Calculated properties

compound  space group  system  theory  remark  surface energy [J/m2]
Ni3Sn4  C2/m  (001) surface, 15.3 Å slab  r2SCAN  doubtful: it includes the strain energy of another functional's geometry  0.99
AsCd2MgP  P3m1  (11-20) surface, 8.4 Å slab  PET-OMat-S (machine-learned potential)  -  0.50
As3In4N  R3m  (11-20) surface, 6.1 Å slab  LDA  -  0.57
LiAlS2  P3m1  (11-20) surface, 9.4 Å film  PBEsol  -  0.33